Simulation summary

| Formula | Case | Method | Remark | BE(C 1s) relative to E_vac of the surface prior to adsorption (single-line experimental calibration) [eV] |
|---|---|---|---|---|
| amorphous SiO2 surface at a coverage of 4.1 OH per nm² | C atom (in C7H11HfN; bonded to H, 2 C and Hf; one of 5 alike) of the adsorbed product of the step O-H* + O-Hf(C5H5)(NMe2)2* → (O)2Hf(C5H5)(NMe2)* + HNMe2 (earlier: HfCp(NMe2)3 binds at O-H and loses NMe2 as HNMe2), coverage 0.69 per nm² | HSE06 ΔSCF on r²SCAN+rVV10 geometries | its lab check passed, but had no case like this; one small patch, and a learned potential made the glass; the surface is metastable, as it has a lower form; the product may have lower forms | 290.83 |